DFT results

| Compound | Space group | Case | Functional | Volume change at 1% tensile strain [%] | Volume change at 2.5% tensile strain [%] | Volume change at 5% tensile strain [%] | Volume change at 7.5% tensile strain [%] |
|---|---|---|---|---|---|---|---|
| iridium | #225 | tensile loading in the [210] direction, uniaxial stress state | DFT-r2SCAN | 0.5 | 1.3 | 2.5 | 3.7 |